DFT results

When PdCuZn2 (1 1 0) [Fm-3m, #225] is calculated with RPBE, the energy of oxygen adsorption with the revised Perdew–Burke–Ernzerhof (RPBE) functional is 0.52 eV, the ΔE_CO* (RPBE) is -0.58 eV and the E_ads(O) − E_ads(CO) (RPBE) is 1.10 eV.